Computed values

formula  method  remark  result
amorphous SiO2/HfO2 with an oxide layer of 75% B and 25% Sm  r2SCAN  a learned potential made the glass  threshold voltage shift -0.208 V; added thickness 2.36 Å; energy difference ΔE per cation relative to the parent oxide crystal -0.002 eV
Fm-3m Ag(100) on I4/mcm Hf2Si(001)  r²SCAN+rVV10  -  work of separation (WoS) 3.27 J/m2; shortest film–substrate distance 2.87 Å; work function difference (film minus the substrate) -0.0386 eV
vertical PtTeS/Mo0.25W0.75Te2 heterostructure of monolayers  r²SCAN+rVV10 with HSE06 band edges  unreliable, as it has next to no gap; this method failed a lab check: barrier for holes  valence band offset ΔE_v (positive if lower in the top layer) 1.14 eV
MgSe0.625Te0.375/gallium antimonide heterostructure, pseudomorphic on GaSb(110)  HSE06+SOC  -  valence band offset ΔE_v (positive if lower in the second layer) -1.87 eV; computed bandgap of the first layer 2.84 eV; computed bandgap of the second layer 0.593 eV